formula; theory; result
Pnma Ca2Sn(100) on P63mc GaN(10-10); r2SCAN+rVV10 with HSE06 band edges; "ΔEv (Ca2Sn relative to GaN) 2.41 eV; ΔEc (Ca2Sn relative to GaN) -0.408 eV"
cubic RbCl (110) grown on tetragonal CuGaS2 (110); r2SCAN+rVV10; "interface separation energy 0.319 J m⁻²; shortest interatomic distance across the interface 2.29 Å; potential step due to the interface dipole -1.88 eV"